V2Sn3S10 in C2/m, No. 12
functional: LDA
density of states within about 0.4 eV of the Fermi level: 0.433 states/eV per atom
spin polarisation near the Fermi level: 34.44 %
largest spin moment on one atom: 0.804 μB

InGaZnO4 in R3m, No. 160, Pb_In, 1 in 4
functional: PBE0
calculated gap between filled and empty levels: 0.000 eV

BaMgCu2 in R-3m, No. 166, Ag_Mg, 1 in 8
functional: r²SCAN
substitution energy: -0.1 eV

(001)-oriented NbMo2 surface in I4/mmm, No. 139, 19.1 Å film
functional: r²SCAN
mean distance to the nearest neighbour: 2.713 Å
distance between the film's outermost nuclei: 17.30 Å
shortest distance between two atoms: 2.661 Å

CrB-type ScSi
functional: TPSS
density of states within about 0.4 eV of the Fermi level: 0.527 states/eV per atom

(10-10)-oriented Sc3CuZn3Si2 surface in P-62m, No. 189, 22.1 Å film
functional: HSE06
calculated band gap: 0.0 eV

VMo4GeSi2 in C2/c, No. 15, Zn_Ge, 1 in 4
functional: PBEsol
density of states within about 0.4 eV of the Fermi level: 0.612 states/eV per atom

VSnS4 in P2/c, No. 13, two-dimensional structure, 1 layer
functional: r²SCAN+D3(BJ)
net magnetic moment: 0.2 μB per atom

MnCo2Sn3 in Cmmm, No. 65
functional: rMS-RPBEl
net magnetic moment: 0.6 μB per atom

FeB4 in P63/mmc, No. 194
functional: HSE06
remark: doubtful
largest spin moment on one atom: 2.316 μB

Cu2SiSSe2 in Cmc21, No. 36
functional: PBEsol
remark: without LO-TO splitting
highest zone-center phonon frequency: 438 cm⁻¹

Sc2MoSi2 in P4/mbm, No. 127
functional: SevenNet-0 (machine-learned potential)
shear modulus (Hill average): 46.27 GPa
Young's modulus (Hill average): 124.2 GPa
elastic constant C11: 200.0 GPa
elastic constant C12: 118.5 GPa
elastic constant C13: 103.1 GPa
elastic constant C33: 149.8 GPa

(010)-oriented InCdBr3 surface in Pnma, No. 62, 8.1 Å film
functional: PBEsol
mean distance to the nearest neighbour: 2.678 Å
distance between the film's outermost nuclei: 9.247 Å
shortest distance between two atoms: 2.560 Å

ordered PdTe0.5Se1.5 in Pc, No. 7, V_Pd^0 (next to 4 Se and 2 Te), 24-atom cell, from the pure elements
functional: PBEsol
formation energy: 0.9 eV

ordered Hf0.4Zr0.2Ti0.4S2 in C2/m, No. 12, two-dimensional structure, 1 layer
functional: rev-vdW-DF2
cleavage energy: 0.3 J/m²

GdCu, (110) surface slab, about 12 Å thick, with In for the outermost Cu
functional: r²SCAN
net magnetic moment: 3.8 μB per atom

WCo4Al in P-3m1
functional: MACE-MPA-0 (machine-learned potential)
lowest optical phonon at the zone centre (negative if imaginary): 62.94 cm⁻¹

FeCoNiAl in F-43m, No. 216, V_Co^0, 32-atom cell, from the pure elements
functional: MACE-MPA-0 (machine-learned potential)
formation energy: 1.2 eV

(110)-oriented MnCo5 surface in P4/mmm, No. 123, 6.9 Å film
functional: r²SCAN
remark: doubtful
density of states within about 0.2 eV of the Fermi level: 0.665 states/eV per atom

Sc4Pt3Ga in R-3m, No. 166
functional: PET-OMat-S (machine-learned potential)
bulk modulus: 120 GPa

Ga2NbPO8 in P-4
functional: revTPSS
calculated band gap: 5.0 eV

Nb5Mo4Al in P4/mmm, No. 123, Nb_Mo^0 (8-fold site), 40-atom cell
functional: r²SCAN
density of states within about 0.4 eV of the Fermi level: 0.651 states/eV per atom

In6AlP6As in P1, Si substituting for P (site 4 of 6), 1 in 12
functional: r²SCAN
substitution energy: 2.2 eV

(101)-oriented Au5Ag4Ge surface in P4/mmm, No. 123, 8.6 Å film
functional: r²SCAN
mean distance to the nearest neighbour: 2.798 Å
distance between the film's outermost nuclei: 8.254 Å
shortest distance between two atoms: 2.698 Å